Simulation summary

ScSi2TaO8 [I-4m2], neutral O vacancy (site 2 of 2), 36-atom cell, from the pure elements / PBE / energy of formation: 5.24 eV
TaSnS4 [P-3m1], neutral Sn monovacancy, 24-atom cell, from the pure elements / SevenNet-l3i5 (machine-learned potential) (remark: doubtful: it includes the strain energy of another functional's geometry) / energy of formation: 4.74 eV
NbMoS2Se2 [P-6m2], neutral antisite Mo on the Nb sublattice, 24-atom cell, from the pure elements / r2SCAN+D3(BJ) / energy of formation: 0.69 eV
Al6GaBP8 [I-4m2], neutral antisite B on the P sublattice (next to 3 Al and 1 Ga), 32-atom cell, from the pure elements / MACE-MPA-0 (machine-learned potential) / energy of formation: 2.49 eV
BaSrHfTiO6 [F-43m], neutral antisite Sr on the Hf sublattice, 40-atom cell, from the pure elements / MACE-MPA-0+D3(BJ) (machine-learned potential) / energy of formation: 7.39 eV
SiGe [C2/c], neutral Ge monovacancy, 64-atom cell, Si-rich / LDA (remark: doubtful: it includes the strain energy of another functional's geometry) / energy of formation: 3.31 eV
TlBiS2 (thallium bismuth sulfide) [R-3m], neutral antisite Bi on the Tl sublattice, 28-atom cell, from the pure elements / revPBE (remark: doubtful: it includes the strain energy of another functional's geometry) / energy of formation: 1.14 eV
NbMoN2 [P-6m2], neutral antisite Mo on the Nb sublattice, 36-atom cell, from the pure elements / SevenNet-l3i5 (machine-learned potential) / energy of formation: 0.77 eV